Formula & Case & Functional & Remark & Result \\
\hline
bare W(110) & reaction Mo(PhEt)2 → C16H19Mo* + H* (by C-H scission; Mo(PhEt)2 = bis(ethylbenzene)molybdenum), 1.13 nm² cell, gas at 10 Pa & transition-state theory on r²SCAN+rVV10 & this method missed its lab check on sticking probabilities; a lower, reacted state exists; a structure isn't fully relaxed; assumes that the H is carried off; crowded by its periodic images; the adsorbed molecule has a nearly broken bond & lg(r_net / s⁻¹) per site, competing pathways excluded, T = 150 °C 3.9; lg(r_net / s⁻¹) per site, competing pathways excluded, T = 250 °C 4.1; lg(r_net / s⁻¹) per site, competing pathways excluded, T = 350 °C 4.1; lg(r_net / s⁻¹) per site, competing pathways excluded, T = 450 °C 4.0 \\
amorphous SiO2 with 4.1 OH per nm² & reaction O-[C3H9Si]* + SiH(NMe2)3 → O-SiH(NMe2)2* + [C3H9Si]NMe2 (SiH(NMe2)3 = tris(dimethylamino)silane) at a full inhibitor layer of (dimethylamino)trimethylsilane (bound by SiMe3(NMe2) + H* → SiC3H9* + C2H7N; 2.8 per nm²), 1.45 nm² cell, gas at 10 Pa & transition-state theory on rev-vdW-DF2//r²SCAN+rVV10 & not checked against measurements; one patch of a glass that a learned potential made; the slab has a lower form; with estimated vibrations & lg(r_net / s⁻¹) per site, competing pathways excluded, T = 150 °C -31.7; lg(r_net / s⁻¹) per site, competing pathways excluded, T = 250 °C -26.3; lg(r_net / s⁻¹) per site, competing pathways excluded, T = 350 °C -22.6 \\